According to PBE+D3(BJ), BiAlTa$_2$Se$_8$ (P2) has a volume per atom of 23.8 A^3/atom.

At the PET-OMAD-S (machine-learned potential) level, W$_7$Mo (C2/m) ((001)-plane biaxial strain: +1.5%) shows a volume per atom of 15.9 A^3/atom.